Calculated properties

When a two-dimensional crystal of H3CdSI3 [P1] (number of layers: 4) is calculated with DFT-LDA, the mean electron effective mass is 0.39 m_e. When a (110)-oriented surface of Al3Zr2 [P4/m] (film thickness 14.0 Å) is calculated with EAM (force field), the surface energy is 1.3 J/m2. We ran PBEsol+DMFT on Ta substituting for Hf in HfVMn4 [F-43m] (1 in 4) and found that its largest lasting moment of a d shell in the paramagnet is 0.584 μB and its largest instantaneous moment of a d shell is 2.077 μB. We ran r2SCAN meta-GGA on a (001)-oriented surface of Cu4MgP2 [P42/mnm] (film thickness 5.6 Å) and found that its calculated band gap is 0.0 eV. We ran GGA-PBEsol on the (010) surface of Cr2Ag2SbS6 [C2/m] (10.7 Å film) and found that its ionization energy is 5.1 eV. When the (10-10) surface of Y3Ag2Al [P-3m1] (4.4 Å film) is calculated with TM, the density of states within about 0.2 eV of the Fermi level is 1.211 states/eV per atom. When SnMg7 [I4/mmm] is calculated with r2SCAN meta-GGA, the lattice constant a is 4.453 Å and the lattice constant c is 18.17 Å. We ran HISS on ZnPt4SrSb [P-1] and found that its density of states within about 0.4 eV of the Fermi level is 0.204 states/eV per atom. When Mo4W2Ta [I4mm] is calculated with HSE06 hybrid DFT, the density of states within about 0.2 eV of the Fermi level is 0.275 states/eV per atom. We ran HSE06 hybrid DFT on Au8Al [I4/mmm] and found that its density of states within about 0.4 eV of the Fermi level is 0.266 states/eV per atom. We ran r2SCAN meta-GGA on NiCo2PdGe2 [P3m1] and found that its density of states within about 0.4 eV of the Fermi level is 0.563 states/eV per atom, its spin polarisation near the Fermi level is -32.38 % and its largest spin moment on one atom is 1.478 μB. We ran GGA-PBEsol on a neutral Ag-on-Se antisite (site 1 of 2) in RbAg3Se2 [C2/m] (36-atom cell) and found that its density of states within about 0.4 eV of the Fermi level is 0.138 states/eV per atom. When a (110)-oriented surface of W2VSi6 [I4/mmm] (film thickness 9.0 Å) is calculated with optB88-vdW, the work function is 4.6 eV. When a (110)-oriented surface of PtRhMnMg [F-43m] (film thickness 8.6 Å) is calculated with TASK, the net magnetic moment is 1.2 μB/atom. When a neutral oxygen vacancy (VO) (site 2 of 2) in InScO3 [R3] (40-atom cell, chemical potentials of the pure elements) is calculated with r2SCAN meta-GGA, the formation energy is 4.2 eV. We ran GGA-PBEsol on a neutral In vacancy in ZnInNO [Pca21] (32-atom cell) and found that its net spin moment of the cell is 3 μB and its largest spin moment on one atom is 0.597 μB. We ran r2SCAN meta-GGA on a neutral Pd interstitial in HfPtPd2Te8 [P3m1] (36-atom cell, from the pure elements) and found that its formation energy is -0.1 eV. We ran HSE06 hybrid DFT on a neutral oxygen vacancy (VO) in InFrO2 [I-42d] (32-atom simulation cell) and found that its calculated widest gap near the Fermi level is 2.542 eV and its calculated gap between filled and empty levels is 2.542 eV. When a (001)-oriented surface of CuMgP [P4/nmm] (film thickness 12.2 Å) is calculated with GGA-PBEsol, the ionization energy is 3.0 eV. We ran HSE06 hybrid DFT on a (110) film of Hf2RhZn (about 9 Å thick, with Ir for the outermost Rh) and found that its work function is 4.3 eV. We ran HSE06 hybrid DFT on Mo substituting for Nb in MgNbPd6 [P4/mmm] (1 in 4) and found that its substitution energy is 2.1 eV. When the (311) surface of Ag [Fm-3m] (15.9 Å film) is calculated with HSE06 hybrid DFT, the work function is 4.0 eV. Measurements on Ag (Fm-3m) find a work function of 4.74 eV. When Sn3CuSr3 [P-1] is calculated with optPBE-vdW, the density of states within about 0.4 eV of the Fermi level is 0.365 states/eV per atom. We ran HSE06 hybrid DFT on a (010) film of Ti3V2C5 (about 8 Å thick) and found that its density of states within about 0.2 eV of the Fermi level is 0.183 states/eV per atom. We ran rVV10 on Sn3S5Se [P31m] and found that its hole mass (harmonic mean over directions) is 0.663 m_e. We ran HSE06 hybrid DFT on substitutional lutetium on the scandium site (LuSc) in NiRuSc2 [Fm-3m] (1 out of 16) and found that its density of states within about 0.4 eV of the Fermi level is 0.327 states/eV per atom. We ran GGA-PBEsol on the neutral oxygen self-interstitial (O_i) in WV6O12 [R-3] (38-atom cell, chemical potentials of the pure elements) and found that its formation energy is -2.5 eV. When neutral cobalt on the aluminum site (CoAl) (site 1 of 2) in Al2Co5Ir [Amm2] (32-atom simulation cell) is calculated with r2SCAN meta-GGA, the density of states within about 0.4 eV of the Fermi level is 0.827 states/eV per atom, the spin polarisation near the Fermi level is -65.76 %, the net spin moment of the cell is 36.45 μB and the largest spin moment on one atom is 1.909 μB. When InCuPd2 [P3m1] is calculated with HSE06 hybrid DFT, the density of states within about 0.2 eV of the Fermi level is 0.319 states/eV per atom and the mean Fermi velocity is 8.046 10⁵ m/s. When a (11-20)-oriented surface of PdBa2Ge [R3m] (film thickness 4.5 Å) is calculated with vdW-DF3-opt1 (remark: doubtful: it includes the strain energy of another functional's geometry), the surface energy is 0.6 J/m2. We ran r2SCAN meta-GGA on substitutional platinum on the tungsten site (PtW) in WBa2O5 [Pnma] (1 out of 4) and found that its net spin moment of the cell is 2 μB and its largest spin moment on one atom is 0.648 μB. We ran HSE06 hybrid DFT on substitutional nickel on the palladium site (NiPd) (next to 1 In, 6 Pd and 7 Ti) in InPd3Ti2 [P-3m1] (1 out of 18) and found that its density of states within about 0.4 eV of the Fermi level is 0.568 states/eV per atom.